Calculated properties

We ran DFT-r2SCAN on an O atom (bonded to 3 In and 1 Zn; 3.50 Å from the defect) at an O vacancy holding two H (charge +2; as one H on metal and a hydroxyl; the missing O was bonded to 2 In and 1 Ga; nearest metals Ga at 1.9 Å, In at 2.0 Å, In at 2.3 Å, Ga at 3.3 Å and Zn at 3.6 Å) in amorphous InGaZnO4 cooled from the melt at 3 K/ps (remark: such values missed their lab check; a learned potential made the glass; the sign means little, as η is near 1) and found that its ¹⁷O quadrupolar coupling constant C_Q is 2.64 MHz and its asymmetry η_Q of the quadrupole coupling tensor is 0.91.